aminated m-HfO2(001) surface with 3.8 bridging NH2 and 3.8 bridging OH groups per nm², following uptake of 3.8 HF molecules per nm², removal of one surface atom as H2O(g), surface area of 1.05 nm² per cell
functional: RPBE//r2SCAN+rVV10
remark: not checked against measurements; a rebuilt layer, which a real surface needn't reach; an upper bound; the starting surface has a lower form
energy required for removal at the least strongly held site found, any ligands being taken from the surface: 1.27 eV

the aqueous cleavage of the Si-N bond of Si(NHSiH3)2(NH2)-NH2 (a cluster model of silicon nitride) by water (helped by NH3), 3 further explicit waters, etchant at 1 mol/L, associative path
functional: ωB97M-V/SMD//B3LYP-D4
remark: this method missed its lab check
ΔG of the reactant complex vs. separated reactants (25 °C): 21.8 kJ/mol
ΔG‡(TS1) vs. separated reactants (Si–O formation + H transfer, 25 °C): 72.3 kJ/mol
Gibbs free energy of the first intermediate (adduct) relative to the separated reactants at 25 °C: 71.0 kJ/mol
free energy of intermediate 2 (an adduct) with respect to the isolated reactants at 25 °C: 9.2 kJ/mol
product-complex free energy at 25 °C, referenced to the free reactants: -27.9 kJ/mol

surface reaction MoF6(ads) + B(ads) → MoF5(ads) + BF(ads) on Mo(110) bearing 23.2 preadsorbed B per nm², in-plane cell area 1.12 nm²
functional: harmonic transition-state theory on optB88-vdW//rev-vdW-DF2
remark: the same calculation in rev-vdW-DF2 missed its lab check on clean surfaces' barriers; the path's real top is probably higher; only an estimate, as no saddle converged
log10 of the forward rate constant in s⁻¹ at 200 °C, per site at unit coverages: 10.7
log10 of the forward rate constant in s⁻¹ at 300 °C, per site at unit coverages: 11.3
log10 of the forward rate constant in s⁻¹ at 400 °C, per site at unit coverages: 11.6

the reactant complex of the gas-phase protolysis HfHF3 + H2 → HfH2F2 + HF, singlet
functional: PBE0-D3(BJ)//ωB97X-D3(BJ)
remark: not checked against measurements
enthalpy change from the free reactants at 298 K: -1.9 kJ/mol